Crystal, Space group, Theory, Result
InCo2Y, Pmma, r²SCAN, "electrons per atom (filled shells, Y 4d) 2.2; band centre from the Fermi level (filled shells, Y 4d) -2.43 eV; electrons per atom (filled shells, Co 3d) 7.7; band centre from the Fermi level (filled shells, Co 3d) -2.75 eV; electrons per atom (filled shells, In 5s) 1.2; band centre from the Fermi level (filled shells, In 5s) -6.22 eV"
Mo2LaO7F, P2/c, r²SCAN, "electrons per atom (filled shells, O 2p) 4.7; band centre from the valence band top (filled shells, O 2p) -1.84 eV; electrons per atom (filled shells, F 2p) 5.4; band centre from the valence band top (filled shells, F 2p) -2.60 eV"
Ba5Al2Sn5, C2/m, r²SCAN, "electrons per atom (filled shells, Sn 5p) 3.5; band centre from the Fermi level (filled shells, Sn 5p) -1.48 eV"
SnMnAg2Te4, Pmn2_1, r2SCAN+rVV10, "electrons per atom (filled shells, Sn 5p) 2.2; electrons per atom (filled shells, Te 5s) 1.8; band centre from the valence band top (filled shells, Te 5s) -11.35 eV; electrons per atom (filled shells, Te 5p) 4.6; band centre from the valence band top (filled shells, Te 5p) -2.70 eV"